We ran PBEsol on the (10-10) face of titanium sulfide TiS (space group P6_3/mmc, No. 194) (8.3-Å-thick slab) and found that its N(E) within ~0.2 eV of E_F is 1.131 states/eV per atom.